Computed values

## perovskite CaSnO3(100)/Na3OCl(110) stack
r2SCAN+rVV10 results
interface separation energy: 0.79 J m⁻²
smallest cross-interface atomic separation: 2.17 Å
interfacial dipole: 1.56 eV

## F-43m GaN(110) on Pnma Ca3SiO(001)
r2SCAN+rVV10 results
interface separation energy: 1.49 J m⁻²
smallest cross-interface atomic separation: 2.30 Å
interfacial dipole: 2.50 eV

## PtSn2(111)/K2HgO2(001) interface
r2SCAN+rVV10 with HSE06 band edges results
remark: this method failed a lab check: a barrier's change between two metals on one substrate
φBn: 0.88 eV
φBp: 2.41 eV

## crystalline IrMo on amorphous HfSiO4
r2SCAN with HSE06 band edges results
remark: a learned potential made the glass; doubtful
φBp: 4.141 eV